crystal; system; functional; remark; result
fluorinated bixbyite In2O3(111), F areal density 3.4 × 10¹⁴ cm⁻²; ligand transfer F* + Hhfac → hfac* + HF, which hands hfac to a top In atom (originally bonded to 3 O and 3 F), lateral cell area of 1.78 nm²; RPBE//r2SCAN+rVV10; "not checked against measurements; the ligand ends on another atom"; ΔE_rxn (separated reactants → separated products) 0.65 eV
Si(110) surface with all other surface sites capped by H; "reaction SiH2(g) → SiH2* (addition to dangling bonds; the Si atom bridges the two sites) at two bonded surface atoms (bare Si and bare Si), 1.25 nm² slab cell"; HSE06-D3(BJ)//r2SCAN+rVV10 with a CCSD(T) cluster correction; "not checked against measurements; a structure isn't fully relaxed"; energy of reaction, from isolated reactants to product -3.22 eV